First-principles data

Calculations on the etch step (*O)2HfF2 + HF(g) + H2O(g) → (*O)HfF3 + *OH + H2O(g) (HF breaking the Hf-O back bond, with H2O as the proton's relay; once the site has reacted with 1 HF; Hf in place of the reacting Si atom; the site also has a dative bond to *OH) on α-cristobalite SiO2(101) surface with 4.9 single silanols/nm² (computational cell spanning 1.63 nm² in the surface plane) with HSE06-D3(BJ)//r2SCAN+rVV10 (remark: r2SCAN+rVV10 missed its lab check on barriers; a lower path may exist; the saddle may be that of another motion) yield an activation barrier (from an intermediate) of 0.58 eV, a transition-state energy relative to the separated reactants of -0.94 eV, a reverse activation barrier measured from an intermediate state of 0.24 eV and an effective barrier (largest energy rise from an earlier to a later state along the pathway, including desorption) of 1.07 eV.
With HSE06-D3(BJ)//r2SCAN+rVV10 with a ωB97M-V cluster correction, we obtain for the reaction N-H* + Si2Cl6 → N-Si(SiCl3)Cl2* + HCl (first ligand exchange; SiCl3 = trichlorosilyl) on Si(100)-2×1 slab with one NH2 on every dimer atom on one side of the row and one H on every dimer atom on the other (calculated in a cell of 1.18 square nanometers) (remark: r2SCAN+rVV10 missed its lab check on barriers) an activation energy E_a measured from the adsorbed state of 0.35 eV, a transition-state energy relative to the separated reactants of -0.49 eV, a back-reaction barrier from the surface-bound products of 0.77 eV and an effective barrier with desorption included (largest climb from any state to a later one along the reaction path) of 0.84 eV.